First-principles data

According to r2SCAN, SrBi$_{2}$O$_{4}$ (I4$_{1}$) has an rms atomic displacement of strontium per Cartesian direction at 298 K of 0.114 Å, an rms atomic displacement of bismuth per Cartesian direction at 298 K of 0.105 Å and an rms atomic displacement of oxygen per Cartesian direction at 298 K of 0.133 Å.

According to r²SCAN+rVV10, NiSi (001)/In$_{2}$O$_{3}$ (100) (remark: this method failed a lab check: work of separation) has an ideal work of separation (W$_{sep}$) of 2.14 J/m2.

According to r²SCAN with HSE06 band edges, a bismuth-on-vanadium antisite defect in tetragonal scheelite bismuth vanadate (I4$_{1}$/a) (in the growth that favours it most) (remark: further charges may be stable) has an E$_{f}$(q = 0, E$_{F}$ = E$_{VBM}$) of 1.96 eV, an E$_{f}$(q = -1, E$_{F}$ = E$_{VBM}$) of 3.69 eV and an E$_{f}$(q = -2, E$_{F}$ = E$_{VBM}$) of 5.22 eV.

At the r2SCAN level, SbB$_{3}$O$_{6}$ (C2) (at 600 K) shows a frequency below which phonons contribute 50% of κ$_{L}$ in 100 nm grains of 86 cm⁻¹.

At the r²SCAN with HSE06 band edges level, the barium self-interstitial in Ba$_{3}$Hf$_{2}$O$_{7}$ (I4/mmm) (in the growth that favours it most) shows a formation energy with the Fermi level at midgap of 1.54 eV.

According to r2SCAN, Ba$_{2}$SrIn$_{3}$ (Cmmm) has an elastic constant C$_{66}$ of 7.6 GPa.

According to r²SCAN+rVV10, V$_{8}$N (100)/bcc W (100) (remark: the work of separation and contact potential missed their lab checks) has a work function of the film minus that of the substrate of -0.76 eV.

According to r2SCAN, Bi$_{2}$CuIrO$_{6}$ (P2$_{1}$/c) has a DOS at E$_{F}$ with SOC of 0.24 per eV per atom.